Simulation summary

An inhibitor layer of benzaldehyde (bound by benzaldehyde → benzaldehyde*) on pristine TiN(100) (surface cell area 1.78 nm², 0.6 molecules nm⁻²) was studied in transition-state theory on r²SCAN+rVV10 (remark: this method missed its lab check on layers' densities and losses), where its log10 of the rate constant of molecular desorption in s⁻¹ (150 °C) equals -5.0, its log10 of the rate constant of molecular desorption in s⁻¹ (250 °C) equals -0.3, its log10 of the rate constant of molecular desorption in s⁻¹ (350 °C) equals 2.8 and its log10 of the rate constant of molecular desorption in s⁻¹ (450 °C) equals 5.0.

Within r²SCAN+rVV10, the reaction O-H* + MoO2Cl2 → O-MoO2Cl* + HCl at a full inhibitor layer of (dimethylamino)dimethyl(octyl)silane (bound by SiMe2(nOct)(NMe2) + H* → SiC10H23* + C2H7N; 2.7 per nm²) on amorphous Al2O3 with 7.2 OH/nm² (A = 1.11 nm² per cell) (remark: an unconfirmed saddle; one patch of a glass that a learned potential made; the slab has a lower form) is found to have a Bader charge of the reacting O atom at the transition state of -1.42 e, a Bader charge of the reacting H atom at the transition state of 0.47 e, a Bader charge of the reacting Mo atom at the transition state of 2.59 e and a Bader charge of the reacting Cl atom at the transition state of -0.57 e.

Within optB88-vdW//r²SCAN+rVV10, the reaction Mn(iPr-amd)2 → C16H33MnN4* + H* (by C-H scission; Mn(iPr-amd)2 = bis(N,N'-diisopropylacetamidinato)manganese) on bare copper(111) (A = 1.48 nm² per cell) (remark: r2SCAN+rVV10 missed its lab check on barriers; crowded by its periodic images; the adsorbed molecule has a nearly broken bond) is found to have an activation barrier (from the adsorbed state) of 1.12 eV.

Within RPBE//r²SCAN+rVV10, the reaction Co(iPr-amd)2 → C16H33CoN4* + H* (by C-H scission; Co(iPr-amd)2 = bis(N,N'-diisopropylacetamidinato)cobalt) on bare ruthenium(0001) (A = 1.57 nm² per cell) (remark: not checked against measurements) is found to have a reaction energy (from the separated reactants to the adsorbed products, with the surface annealed) of 1.18 eV.

A full inhibitor layer of 1,2-ethanedithiol (bound by ethanedithiol → C2H5S2* + ½ H2) on bare tungsten(110) (surface cell area 1.48 nm², 3.4 molecules nm⁻²) was studied in r²SCAN+rVV10 (remark: this method missed its lab check on layers' densities and losses; a denser layer of further products may form), where its mean reaction energy per molecule equals -3.44 eV.

Tetrakis(dimethylamido)molybdenum adsorbed on a full inhibitor layer of bis(dimethylamino)dimethylsilane (bound by SiMe2(NMe2)2 + H* → SiC4H12N* + C2H7N; 2.1 per nm²), less one molecule per cell, on amorphous SiO2 with 4.1 OH/nm² (A = 1.45 nm² per cell) was studied in HSE06-D3(BJ)//r²SCAN+rVV10 (remark: not checked against measurements; one patch of a glass that a learned potential made; the reference layer relaxed to a lower form; the slab has a lower form), where its molecular adsorption energy (negative if bound) equals -0.84 eV.

Within r²SCAN+rVV10, trimethylindium adsorbed on a full inhibitor layer of (dimethylamino)trimethylsilane (bound by SiMe3(NMe2) + H* → SiC3H9* + C2H7N; 2.5 per nm²), less one molecule per cell, on amorphous HfO2 with 6.7 OH/nm² (A = 1.19 nm² per cell) (remark: not checked against measurements; one patch of a glass that a learned potential made) is found to have a molecular adsorption energy (negative if bound) of -1.25 eV.

Within transition-state theory on rev-vdW-DF2//r²SCAN+rVV10, the reaction [C4H9O3P]H* + HfCl4 → [C4H9O3P]HfCl3* + HCl at a full inhibitor layer of butylphosphonic acid (bound by BuPO3H2 → PC4H10O3* + ½ H2; 5.2 per nm²), less one molecule per cell, on clean distorted cubic-phase TaN(100) (1.54 nm² periodic slab, gas held at 10 Pa) (remark: not checked against measurements; from a constrained structure, not a true saddle; its electronic state is in doubt; the ideal slab's distortion is peculiar to this cell; the reference layer relaxed to a lower form; with estimated vibrations) is found to have a Arrhenius activation energy of the reaction from the adsorbed state (250 °C) of 2.06 eV, a log10 of the rate constant of the reaction from the adsorbed state in s⁻¹ (250 °C) of -8.3 and a log10 of the reaction probability per collision (250 °C) of -21.2.

Within r²SCAN+rVV10, the reaction Ge-H* + Ru(tmm)(CO)3 → Ge-Ru(CO)3(tmm·H)* (Ru(tmm)(CO)3 = tricarbonyl(trimethylenemethane)ruthenium) at a full inhibitor layer of (dimethylamino)trimethylsilane (bound by SiMe3(NMe2) + H* → SiC3H9* + C2H7N; 3.3 per nm²), less one molecule per cell, on Si0.5Ge0.5(100):OH,H with OH on Si and H on Ge in each dimer, alternating sides along the row (A = 1.22 nm² per cell) (remark: not checked against measurements; one random arrangement of the alloy) is found to have a reaction energy (from the separated reactants to the adsorbed products) of 0.72 eV.

Within transition-state theory on optB88-vdW//r²SCAN+rVV10, the reaction AlCl3 → AlCl2* + Cl* at a full inhibitor layer of aniline (bound by aniline → C6H6N* + ½ H2; 2.6 per nm²) on bare molybdenum(110) (1.54 nm² periodic slab, gas held at 10 Pa) (remark: not checked against measurements; the inhibitors move aside, over an unknown barrier; with estimated vibrations) is found to have a log10 of the rate constant of the reaction from the adsorbed state in s⁻¹ (250 °C) of -6.3.

The reaction N-H* + HfCl4 → N-HfCl3* + HCl on Si(100)-(2×1), with one NH2 and one H on each dimer, and every NH2 on the same side of the row (1.18 nm² cell, gas at 10 Pa) was studied in transition-state theory on HSE06-D3(BJ)//r²SCAN+rVV10 (remark: r2SCAN+rVV10 missed its lab check on sticking probabilities; the adsorbed by-product has given its proton to another atom; with estimated vibrations), where its log10 of the net rate per site in s⁻¹, ignoring competing reactions (150 °C) equals -8.8, its log10 of the net rate per site in s⁻¹, ignoring competing reactions (250 °C) equals -4.0, its log10 of the net rate per site in s⁻¹, ignoring competing reactions (350 °C) equals -0.9 and its log10 of the net rate per site in s⁻¹, ignoring competing reactions (450 °C) equals 0.2.

Within r²SCAN+rVV10, a full inhibitor layer of (dimethylamino)trimethylsilane (bound by SiMe3(NMe2) → SiC5H14N* + ½ H2) on pristine tetragonal W2N(001) adopting the β-Mo2N structure (surface cell area 1.46 nm², 2.0 molecules nm⁻²) (remark: the slab has a lower form) is found to have a work function of 2.54 eV.

Within optB88-vdW//r²SCAN+rVV10, the reaction Ru(acac)2(CO)2 → Ru(acac)(CO)2* + acac* (Ru(acac)2(CO)2 = bis(acetylacetonato)dicarbonylruthenium) on hydroxylated m-ZrO2(-111), bridging OH coverage 4.5 nm⁻² (A = 1.33 nm² per cell) (remark: r2SCAN+rVV10 missed its lab check on barriers; a higher saddle may lie on the way) is found to have a transition-state energy (relative to the separated reactants) of -0.71 eV.

The reaction Ge-H* + MoF6 → Ge-F* + MoHF5 on 2×1-reconstructed Ge(100) with both atoms of each dimer terminated by one H apiece (A = 1.28 nm² per cell) was studied in rev-vdW-DF2//r²SCAN+rVV10 (remark: r2SCAN+rVV10 missed its lab check on barriers; a higher saddle may lie on the way; the path was followed in a higher electronic state), where its transition-state energy (relative to the separated reactants) equals 0.38 eV.

MoF6 adsorbed on bare rhodium(111) (A = 0.99 nm² per cell) was studied in optB88-vdW//r²SCAN+rVV10 (remark: not checked against measurements; its electronic state is in doubt; r2SCAN+rVV10's magnetism here may be an artefact), where its molecular adsorption energy (negative if bound) equals -1.07 eV.

Within transition-state theory on optB88-vdW//r²SCAN+rVV10, the reaction [C2H5O]* + MoCl5 → Cl* + [C2H5O]MoCl4 at a full inhibitor layer of ethanol (bound by EtOH → C2H5O* + H*; 5.1 per nm²) on clean C54-TiSi2(001) (1.57 nm² periodic slab, gas held at 10 Pa) (remark: not checked against measurements; an unconfirmed saddle; the slab has a lower form; with estimated vibrations) is found to have a log10 of the reverse rate constant in s⁻¹ (400 °C) of 5.7 and a log10 of the reaction probability per collision (400 °C) of -2.6.

The reaction Co(C5H5)* + H2 → CoH* + CpH on amorphous Si3N4 with 4.3 NH2 and 4.3 NH per nm², carrying the product of N-H* + CoCp2 → N-Co(C5H5)* + CpH (1.16 nm² periodic slab, gas held at 10 Pa) was studied in transition-state theory on optB88-vdW//r²SCAN+rVV10 (remark: not checked against measurements; a bond of the adsorbed molecule is much longer than in the gas; includes a rearrangement of the surface; its edge-sharing tetrahedra may be unusually reactive; one patch of a glass that a learned potential made; the precursor's own reaction is doubtful; the reference surface relaxed to a lower form; the slab has a lower form), where its Arrhenius activation energy of the reaction from the adsorbed state (250 °C) equals 0.64 eV and its log10 of the rate constant of the reaction from the adsorbed state in s⁻¹ (250 °C) equals 7.1.

Within rev-vdW-DF2//r²SCAN+rVV10, the reaction Ru(EtCp)(NC4H4) → C11H12NRu* + H* (by C-H scission; Ru(EtCp)(NC4H4) = (ethylcyclopentadienyl)(pyrrolyl)ruthenium) on bare platinum(111) (A = 1.07 nm² per cell) (remark: not checked against measurements; its electronic state is in doubt) is found to have a reaction energy (from the separated reactants to the adsorbed products, with the surface annealed) of -2.42 eV.

Within HSE06-D3(BJ)//r²SCAN+rVV10, the reaction O-H* + Ru(tmm)(CO)3 → O-Ru(CO)3(tmm·H)* (Ru(tmm)(CO)3 = tricarbonyl(trimethylenemethane)ruthenium) at a full inhibitor layer of aniline (bound by aniline + OH* → C6H6N* + H2O; 2.7 per nm²), less one molecule per cell, on a-MoO3 with 4.1 OH/nm² (Mo native oxide model) (A = 1.46 nm² per cell) (remark: not checked against measurements; a structure isn't fully relaxed; one patch of a glass that a learned potential made) is found to have a reaction energy (from the separated reactants to the adsorbed products) of -0.49 eV.

H2 adsorbed on amorphous WO3 with 4.1 OH/nm² (native-oxide model for W) after O-H* + MoOF4 → O-MoOF3* + HF (A = 1.46 nm² per cell) was studied in HSE06-D3(BJ)//r²SCAN+rVV10 (remark: not checked against measurements; one patch of a glass that a learned potential made; the precursor's own reaction is doubtful), where its molecular adsorption energy (negative if bound) equals -0.03 eV.

Within r²SCAN+rVV10, the reaction hexyne → C6H10* (in which the surface's O-H bond parts; hexyne = 3-hexyne) on model Ru native oxide: disordered RuO2 overlayer on Ru(0001), 3.8 OH per nm² (A = 1.57 nm² per cell) (remark: one patch of a glass that a learned potential made; the saddle covers only part of the step) is found to have a C-O distance at the transition state (a bond that the reaction forms, shorter of two) of 2.04 Å, a C-O distance at the transition state (a bond that the reaction forms, longer of two) of 2.36 Å, a O-H distance at the transition state (a bond that the reaction breaks) of 0.97 Å, a lower bound on the transition state's imaginary frequency of 242 cm-1 and a zero-point correction to the transition-state energy (relative to the separated reactants) of 0.03 eV.